With DFT (r2SCAN), we obtain for Ru8YLa3P8 (#123) an ε1 at 633 nm of 7.0 and an imaginary part of the dielectric constant at a wavelength of 633 nm of 13.